MgEu2Ga2 (P4/mbm) / PBE+U / lattice constant a 7.627 Å / lattice constant c 4.816 Å